Task: estimate the r2SCAN result for the (001) face of ScTiCo₂Si₂ in No. 11 (remark: on (001), next to Co, Sc and Si).
Answer: energy of N2's fragments side by side in r2SCAN -1.06 eV